We ran TM on Ni-site Au (Au_Ni) (site 2 of 2) in Al4Ni3Co (Pmmm, no. 47) (1 in 12) (remark: doubtful: the cells may be in different spin or electronic states, so their differences needn't come from the stated change) and found that its density of states within about 0.4 eV of the Fermi energy is 0.483 states/eV per atom and its net magnetic moment of the simulation cell (spin only) is 1.725 μ_B.

When Hf4AlC2Sb (P-6m2) is calculated with GGA-PBEsol, the density of states within about 0.4 eV of the Fermi energy is 0.368 states/eV per atom.

We ran r²SCAN on the (100) surface plane of rammelsbergite (nickel diarsenide) (Pnnm, no. 58) (7.1 Å film) and found that its work function φ is 4.95 eV.

We ran HSE on Te substituting for At in K2LaO6At (Fm-3m) (1 in 4) and found that its net magnetic moment of the simulation cell (spin only) is 1 μ_B and its maximum atom-resolved spin moment is 0.137 μ_B.

When Cl substituting for Mg in MgC2 (P42/mnm) (1 in 16) is calculated with HSE (remark: doubtful: the cell's symmetry or starting geometry may have kept it from a lower structure), the ⟨dNN⟩ (dopant site, 2-fold coordination) is 2.000 Å.

When HgCu2GeS3Se (Cm, no. 8) is calculated with r2SCAN+SOC (remark: doubtful: it includes the strain energy of another functional's geometry), the formation energy from the elements is -0.37 eV per atom.

We ran PBEsol+D3(BJ) on the (100) surface of KHSe3 (P-1) (6.3 Å film) and found that its EA is 3.52 eV.

When a neutral Nb vacancy (site 3 of 4) in Nb7Mo (P4/mmm) (32-atom cell, Nb-rich) is calculated with vdW-DF-cx (remark: doubtful: it includes the strain energy of another functional's geometry), the defect formation enthalpy ΔHf is 3.21 eV.

When a neutral Mg vacancy (V_Mg) (site 1 of 3) in SnIn2Mg3O8 (Cm, no. 8) (28-atom cell) is calculated with HSE, the calculated widest DOS gap near the Fermi level EF is 1.859 eV, the calculated E_LUMO − E_HOMO is 1.859 eV, the net magnetic moment of the simulation cell (spin only) is 2 μ_B and the maximum atom-resolved spin moment is 0.832 μ_B.

We ran GGA-PBEsol on the (100) Zn2Cd3Te5 surface (I-4m2, no. 119) (4.5 Å film) and found that its EA is 3.28 eV.

When Nb2TiB2 (P4/mbm, no. 127) is calculated with r²SCAN, the calculated energy gap is 0.00 eV.

We ran HSE06+BSE on the (11-20) LuTeH surface (P-6m2, no. 187) (3.9 Å film) (remark: doubtful) and found that its lowest direct exciton binding energy is 0.702 eV.